barium zinc tungstate [Fm-3m] by DD-r2SCANH with spin-orbit coupling => theoretical band-gap energy 5.30 eV
GaTeI [Pnma] by r2SCAN+D4 => theoretical band-gap energy 1.83 eV